DFT results

ThSi2-type yttrium disilicide, at T = 300 K / DFT (r2SCAN) (remark: metallic, and in good metals electrons carry most of the heat; the lattice part leaves out scattering by electrons, so may be too high) / PBEsol Wiedemann-Franz electronic thermal conductivity κ_el at 300 K: 27 W m-1 K-1 / κ_lat (a axis): 3.5 W m-1 K-1 / κ_lat (b axis): 3.5 W m-1 K-1 / phonon thermal conductivity parallel to c: 2.0 W m-1 K-1
bismuth aluminum fluoride BiAlF6 (R-3), n-type conduction / HSE06 + SOC (remark: The electrons are so heavy that they may hop rather than move in bands, which the calculation assumes) / 900 K Seebeck coefficient when doped to 1e+18 carriers per cubic centimeter: -830 μV/K / 900 K Seebeck coefficient when doped to 1e+19 carriers per cubic centimeter: -632 μV/K / 900 K Seebeck coefficient when doped to 1e+20 carriers per cubic centimeter: -433 μV/K / 900 K Seebeck coefficient when doped to 1e+21 carriers per cubic centimeter: -231 μV/K